Simulation summary

PBEsol run on CsLu2Br7 in Cmmm, #65 finished: arithmetic mean of the Voigt and Reuss shear moduli = 15.44 GPa, E_VRH = 39.66 GPa, maximum zone-centre vibrational frequency of the computational cell = 183.2 cm⁻¹, VRH Poisson's ratio = 0.284, vL (polycrystal) = 3.160 km s⁻¹, aggregate shear-wave velocity VS = 1.734 km s⁻¹
MACE-MPA-0 (machine-learned potential) run on TiCo6Al5 in Cmmm, #65 finished: arithmetic mean of the Voigt and Reuss shear moduli = 105.7 GPa, E_VRH = 267.5 GPa, VRH Poisson's ratio = 0.265, vL (polycrystal) = 7.276 km s⁻¹, aggregate shear-wave velocity VS = 4.112 km s⁻¹, elastic-constant Debye temperature TD = 596.9 K